Calculated properties

## Fe<sub>2</sub>YGe<sub>2</sub> (001) surface [I4/mmm]
DFT (r2SCAN) results
r2SCAN molecular adsorption energy of H<sub>2</sub>O: -0.77 eV

## AgCu<sub>2</sub> (001) surface [I4/mmm]
DFT (r2SCAN) results
r2SCAN molecular adsorption energy of H<sub>2</sub>O: -0.25 eV